First-principles data

Calculations on CaGdCuSeS2 (Cmcm) with DFT-r2SCAN yield a distance to the next valence band of its spin of 0.00 eV.

With DFT-r2SCAN, we obtain for Ba3Y2WO9 (P-3m1, #164) a bulk over shear modulus of 1.80, a longitudinal sound speed of 5.93 km/s, a transverse sound speed of 3.35 km/s, a mean sound speed of 3.72 km/s, a Debye temperature of 444 K and a minimum lattice thermal conductivity of 1.1 W/(m K).

With DFT-r2SCAN, we obtain for LaAgAl (Imm2) a resistivity times mean free path along worst axis of 33.8 ×10⁻¹⁶ Ω m².

Calculations on CsKPdCl6 (P312) with r2SCAN+rVV10 yield a nearest neighbours (Pd–Cl) of 2.33 Å, a nearest neighbours (K–Cl) of 3.08 Å and a nearest neighbours (Cs–Cl) of 3.40 Å.

With DFT-r2SCAN, we obtain for BaNi8P4 (I4/m, #87) a plasma frequency of 2.85 eV, a rms Fermi velocity of 2.67 ×10⁵ m/s, a resistivity times mean free path of 18.1 ×10⁻¹⁶ Ω m², a lowest plasma frequency of 2.80 eV, a highest plasma frequency of 2.95 eV and a resistivity times mean free path along best axis of 17.3 ×10⁻¹⁶ Ω m².

With DFT-r2SCAN, we obtain for SrLa5In4 (P4/mmm, #123) a bulk modulus of 35 GPa.

Calculations on Cs2VBr4F2 (C2/m) with r2SCAN+U+rVV10 yield a formation energy of -2.02 eV/atom.

With DFT-r2SCAN, we obtain for La2Ag5Al5 (Pmmm) (remark: metallic, and in good metals electrons carry most of the heat) a bulk over shear modulus of 1.78, a longitudinal sound speed of 4.93 km/s, a transverse sound speed of 2.79 km/s, a mean sound speed of 3.10 km/s, a Debye temperature of 340 K and a minimum lattice thermal conductivity of 0.79 W/(m K).

With r2SCAN+rVV10, we obtain for Rb2TcI6 (Fm-3m, #225) a sizes of spin moments (with spin-orbit coupling, Tc) of 2.34 μB.

With DFT-r2SCAN, we obtain for Ca2Rh3CuAs4 (P-4m2, #115) an absorption of a small sphere in water (400 to 700 nm) of 29 μm²/μm³ and an absorption of a small sphere in water (700 to 1350 nm) of 6.5 μm²/μm³.

Calculations on C10H11NO2S (P-1, #2) with r2SCAN+rVV10 yield a quadrupole coupling size (S) of 30.2 MHz and a highest NQR line (S) of 17.3 MHz.

With DFT-r2SCAN, we obtain for RaAl(BO3)F2 (P-62c, #190) a quadrupole coupling size (O) of 4.15 MHz, a highest NQR line (O) of 1.22 MHz, a field gradient Vzz (F) of 4.88 ×10²¹ V/m² and a field gradient's asymmetry (F) of 0.00.

Calculations on GdAg3Cl6 (C2, #5) with r2SCAN+rVV10 yield an energy above hull of 42 meV/atom, a cohesive energy of 3.60 eV/atom and a density of 4.69 g/cm³.

With DFT-r2SCAN, we obtain for Sc3HfZr2 (Pmmn, #59) an elastic constant (C44) of 11.4 GPa, an elastic constant (C55) of 51.3 GPa and an elastic constant (C66) of 45.4 GPa.

With r2SCAN+rVV10, we obtain for C16H10F4O2S2 (C2/c) an electron mass (at 29° from [101]) of 5.2 m_e, an electron mass (at 13° from [10−1]) of 13 m_e and an electron mass (along b) of 38 m_e.

With r2SCAN shifted to the HSE06 gap, we obtain for AmI3O9 (P2_1/c, #14) a refractive index at 589 nm (along b) of 1.94, a refractive index at 589 nm (along c) of 1.97 and a refractive index at 589 nm (perpendicular to the bc plane) of 2.03.

Calculations on Rb3PmTb2Te6 (C2/m, #12) with r2SCAN+rVV10 (remark: 4f levels left out) yield an energy above hull of 1 meV/atom, a density of 5.50 g/cm³ and a formation energy with spin-orbit coupling of -1.647 eV/atom.

With DFT-r2SCAN, we obtain for MgPt4CuAl2 (R-3m, #166) a mean Bader basin volume (Mg) of 4.7 Å³, a mean Bader basin volume (Pt) of 22.2 Å³, a mean Bader basin volume (Cu) of 10.2 Å³ and a mean Bader basin volume (Al) of 5.1 Å³.

With r2SCAN+rVV10, we obtain for KPbBiSe3 (P2_1/m, #11) a hole mass (at 6° from the normal to the ab plane) of 0.72 m_e, a hole mass (along b) of 1.1 m_e and a hole mass (at 6° from a) of 1.4 m_e.

Calculations on Pb2UTeO8 (P2_1/c, #14) with DFT-r2SCAN yield a bulk over shear modulus of 1.76, a longitudinal sound speed of 4.03 km/s, a transverse sound speed of 2.29 km/s, a mean sound speed of 2.55 km/s, a Debye temperature of 308 K and a minimum lattice thermal conductivity of 0.79 W/(m K).

Calculations on Ba2BiVO6 (Cmc2_1, #36) with DFT-r2SCAN yield a gap slope with pressure of -23.2 meV/GPa, a calculated gap slope with log volume of 0.89 eV, a calculated least direct gap slope with log volume of 0.79 eV and a hydrostatic bulk modulus of 38.2 GPa.

With DFT-r2SCAN, we obtain for VMo2Si (P4_2/mmc, #131) a states at the Fermi level of 0.49 per eV per atom.

With DFT-r2SCAN, we obtain for Eu5Re2O12 (C2/m, #12) a states at the Fermi level of 0.70 per eV per atom.

Calculations on Hf4PtN2 (Cmcm, #63) with DFT-r2SCAN yield a permittivity at 633 nm (ε1) of 0.43 and a permittivity at 633 nm (ε2) of 15.

With r2SCAN+U, we obtain for Ag2FeSbO6 (P2_1/c, #14) a distance to the next valence band of its spin of 0.00 eV.

Calculations on Sr2InUS6 (R3) with r2SCAN+rVV10 shifted to the HSE06 gap yield a refractive index at long wavelengths of 2.42, an electronic permittivity of 5.85, a refractive index at 589 nm of 2.58, a birefringence at long wavelengths of 0.022, a birefringence at 589 nm of 0.021 and an onset of direct absorption at 1 per μm of 2.95 eV.

With DFT-r2SCAN, we obtain for La2PtAgZn (P21/m) an electrons per atom (filled shells, Ag 4d) of 9.8, a band centre from the Fermi level (filled shells, Ag 4d) of -5.12 eV, an electrons per atom (filled shells, Zn 3d) of 10 and a band centre from the Fermi level (filled shells, Zn 3d) of -7.32 eV.

With DFT-r2SCAN, we obtain for YSc5Zn4 (P4/mmm, #123) a nearest neighbours (Sc–Zn) of 2.87 Å and a nearest neighbours (Y–Y) of 3.33 Å.

Calculations on Tb2InGe2 (P4/mbm, #127) with DFT-r2SCAN yield an interband ε2 (3 eV) of 20 and an interband ε2 (5 eV) of 8.0.

Measurements on CaCuSiO4·H2O (P21/c) find a density of 3.359 g/cm³ (stringhamite, calculated from unit cell, X-ray). With r2SCAN+U, we obtain for CaCuSiO4·H2O (P21/c) an energy above hull of 0.0 meV/atom and a density of 3.38 g/cm³.

Calculations on RhPd6Zn5 (Cmmm) with DFT-r2SCAN yield a mean Bader basin volume (Rh) of 15.7 Å³, a mean Bader basin volume (Pd) of 16.3 Å³ and a mean Bader basin volume (Zn) of 11.1 Å³.

Calculations on ordered Na0.5Li0.5TlTe (Ibam, #72) with r2SCAN+rVV10 yield a band centre from the valence band top (filled shells, Te 5p) of -1.49 eV.